crystal & symmetry & system & theory & remark & substitution energy E$_{sub}$ [eV] \\
\hline
Sc$_2$SbBi & Pbcm, orthorhombic & Se incorporated on the Bi sublattice (SeBi), site fraction 1/8 & DFT-r2SCAN & - & -1.77 \\
V$_3$C$_2$Si & P6$_3$/mmc, hexagonal & As incorporated on the Si sublattice (As$_{\mathrm{Si}}$), site fraction 1/8 & DFT-HSE06 & doubtful: it includes the strain energy of another functional's geometry & 0.47 \\
keatite (silica) & - & Se incorporated on the O sublattice (SeO) (site 1 of 3), site fraction 1/24 & DFT-PBEsol & - & 4.32 \\
ScSb$_3$S$_6$ & P2$_1$/m, monoclinic & P incorporated on the S sublattice (PS) (site 4 of 6), site fraction 1/24 & optB88-vdW & doubtful: it includes the strain energy of another functional's geometry & 2.19 \\